Task: estimate the ωB97M-V//ωB97X-D3(BJ) result for the gas-phase ion-pair formation e⁻ + Mo(NtBu)2(NMe2) → Mo(NtBu)2⁻ + NMe2⁺ (rearranged) + e⁻ (remark: not checked against measurements).
Answer: thermodynamic threshold energy at 0 K 7.97 eV

Task: estimate the B2GP-PLYP-D3(BJ)//ωB97X-D3(BJ) result for the gas-phase ion-pair formation e⁻ + GeMe3(dmp) → GeMe3⁻ + dmp⁺ (rearranged) + e⁻ (dmp: 3-dimethylaminopropyl) (remark: not checked against measurements).
Answer: thermodynamic threshold energy at 0 K 7.07 eV